## La4CoBi2 (space group Cmmm)
SevenNet-l3i5 (machine-learned potential) results
remark: doubtful: it relaxed to a cell whose proportions differ from the given one's by over 8%
wavenumber of the lowest-lying optical phonon at the Brillouin zone centre (negative if imaginary): 40.75 cm-1

## Ga$_3$InBAs$_5$ (space group R3m)
PET-MAD-S 1.6 (machine-learned potential) results
wavenumber of the lowest-lying optical phonon at the Brillouin zone centre (negative if imaginary): 39.78 cm-1

## RhRb$_5$SO$_2$ (space group P4/mmm)
SevenNet-l3i5+D3(BJ) (machine-learned potential) results
wavenumber of the lowest-lying optical phonon at the Brillouin zone centre (negative if imaginary): -25.90 cm-1

## AlCr$_5$V$_6$ (space group Immm)
GGA-PBEsol results
wavenumber of the lowest-lying optical phonon at the Brillouin zone centre (negative if imaginary): 159.9 cm-1

## TaTe$_3$Se (space group Ama2)
SevenNet-l3i5 (machine-learned potential) results
wavenumber of the lowest-lying optical phonon at the Brillouin zone centre (negative if imaginary): 25.69 cm-1

## LiSbF6 (space group Fm-3m)
GGA-PBEsol results
wavenumber of the lowest-lying optical phonon at the Brillouin zone centre (negative if imaginary): -49.81 cm-1
direction-averaged optical dielectric constant: 1.921
polarization-averaged long-wavelength refractive index: 1.386
optical birefringence (extraordinary minus ordinary): 0.000

## Mg$_3$Ir$_4$Fe (space group P4/mmm)
GGA-PBEsol results
wavenumber of the lowest-lying optical phonon at the Brillouin zone centre (negative if imaginary): 64.26 cm-1

## Pt$_5$La$_2$Si$_2$ (space group P4/mmm)
r2SCAN meta-GGA results
wavenumber of the lowest-lying optical phonon at the Brillouin zone centre (negative if imaginary): 51.62 cm-1